Calculated properties

Compound; Case; Theory; Remark; Solute contribution to the specific grain boundary resistance [fΩ m²]; RA product [fΩ m²]; Mean electron reflection probability [%]; Areal Landauer conductance [×10¹⁵ S/m²]
nitrogen-containing Σ = 3 (110) twist boundary in body-centred cubic W; interstitial, 2.35 solute atoms per nm²; LAK + Landauer transport; "the same calculation in r2SCAN missed its lab check on pure metals' clean boundaries; the functionals differ widely on the added resistance; may not be converged"; -0.46; 1.61; 52.9; 0.3293